Computed values

Q: What does GGA-PBEsol give for CuSrTeF [P4/nmm, tetragonal] (-1.2% strain applied along the [100] axis)?
A: The volume is 19.9 Å³ per atom.

Task: estimate the PET-MAD-S 1.6 (machine-learned potential) result for ZnRu3Si2 [P4/mmm, tetragonal] (remark: without LO-TO splitting).
Answer: highest zone-center phonon 394 cm⁻¹

Task: estimate the GGA-PBEsol result for Sn3GaCo4 [Pmmm, orthorhombic].
Answer: magnetic moment 0.32 μB per atom

Q: What does r²SCAN give for VMo2N3 [Amm2, orthorhombic]?
A: The phonon-limited resistivity at 300 K is 21.7 μΩ cm.